DFT results

When the recoil ejection of Al(OH) from the surface of hydroxylated α-Al2O3(1-102), with 4.1 terminal OH and 4.1 bridging OH per nm² (single trajectory, recoil energy 20.88 eV, whole Al(OH) group kicked along the outward surface normal, 5 Al–O bonds to the surface, group's Al atom 2.26 Å below the topmost atom, 1.22 nm² cell, 0 K) is calculated with r²SCAN molecular dynamics, the Δz(Al(OH), t = 5.63 fs) is 0.53 Å, the Δz(Al(OH), t = 11.48 fs) is 1.05 Å, the Δz(Al(OH), t = 17.89 fs) is 1.57 Å, the Δz(Al(OH), t = 25.24 fs) is 2.08 Å, the Δz(Al(OH), t = 32.32 fs) is 2.50 Å and the Δz(Al(OH), t = 42.82 fs) is 3.04 Å.